Calculated properties

formula & symmetry & system & method & remark & result \\
\hline
Cu3AgTi2 & P3m1 & - & EAM (force field) & - & volume 15 Å³/atom \\
chalcopyrite CdGeP2 & I-42d & Se substituting for Ge, 1 in 8 & DFT-PBEsol & - & substitution energy 2.3 eV \\
Sc3Ir2Cu & P4/mmm & - & PET-OMAD-S (machine-learned potential) & - & formation energy -0.8 eV/atom \\
Ga3Y & Pm-3m & - & vdW-DF-cx & - & density of states within about 0.2 eV of the Fermi level 0.407 states/eV per atom; mean Fermi velocity 7.667 10⁵ m/s \\
Heusler AlCo2Ta & - & Ni-for-Co substitution (Ni_Co), 1 of 16 replaced & DFT (r2SCAN) & - & density of states within about 0.4 eV of the Fermi level 0.199 states/eV per atom; spin polarisation near the Fermi level 79.10 %; net spin moment of the cell 17 μB; largest spin moment on one atom 1.265 μB \\
SnAl3Sr2 & R-3m & Na-for-Sr substitution (Na_Sr), 1 of 8 replaced & hybrid DFT (HSE06) & - & density of states within about 0.4 eV of the Fermi level 0.334 states/eV per atom \\
MgCa5Se6 & P-62m & - & DFT (r2SCAN) & - & formation energy -2.0 eV/atom \\
Cu8Cr(001) surface & I4/mmm & thickness t = 3.6 Å & DFT (r2SCAN) & - & density of states within about 0.2 eV of the Fermi level 0.338 states/eV per atom; largest spin moment on one atom 3.912 μB \\
TaNbC2 & R3m & (11-20) surface, 6.2 Å film & hybrid DFT (HSE06) & doubtful: it includes the strain energy of another functional's geometry & surface energy 3.5 J/m2 \\
NbAlSc2O7(010) surface & Cm & thickness t = 4.4 Å & r²SCAN+rVV10 & - & ionization energy 5.8 eV \\
AlBiF6 & R-3 & - & AM05 & - & calculated widest gap near the Fermi level 5.515 eV; calculated gap between filled and empty levels 5.515 eV \\
IrMn2Hf3 & P4/mmm & - & GAM & - & density of states within about 0.2 eV of the Fermi level 0.631 states/eV per atom; spin polarisation near the Fermi level -67.49 %; largest spin moment on one atom 0.772 μB \\
CuPdHf & I4mm & - & DFT (r2SCAN) & - & volume 16 Å³/atom \\
In2Sb4TeSe7 & Pm & - & rev-vdW-DF2 & - & calculated band gap 0.0 eV \\
Hf2Nb2CN2 & Imm2 & (010) surface, 4.5 Å film & DFT-PBEsol & - & surface energy 2.0 J/m2 \\
RhCs4O4 & C2/m & - & HISS & doubtful & mean electron effective mass 2.51 m_e \\
InAgY4(110) surface & P4/mmm & thickness t = 5.0 Å & DFT-PBEsol & - & work function 3.2 eV \\
Ba2Ag2Sn & - & (010) film, about 13 Å thick (on the ordered crystal's own axes), with Zn for the outermost Ag & DFT-PBEsol & - & mean distance to the nearest neighbour 3.015 Å; height between the outermost atoms 11.26 Å; distance from a replaced site to the nearest atom of the rest of the film 2.748 Å \\
Ga3V4Ta(010) surface & Immm & thickness t = 10.3 Å & r²SCAN+SOC & doubtful: it includes the strain energy of another functional's geometry & surface energy 2.6 J/m2 \\
NiMnBaP2 & I-4m2 & - & DFT (LDA) & - & density of states within about 0.4 eV of the Fermi level 0.604 states/eV per atom \\
Al2Co3Mo & P4/mmm & - & EAM (force field) & doubtful: it relaxed to a cell whose proportions differ from the given one's by over 8% & bulk modulus 114 GPa \\
RbNaTeBr6 & P312 & - & rMS-RPBEl & - & calculated band gap 2.9 eV \\
Ca2NbPt3Ge4 & P-4m2 & neutral Ge vacancy (site 1 of 3), 30-atom cell, from the pure elements & MACE-MPA-0 (machine-learned potential) & - & formation energy 0.9 eV \\
MnSrTeO6 & P312 & - & DFT (LDA) & - & largest spin moment on one atom 2.627 μB \\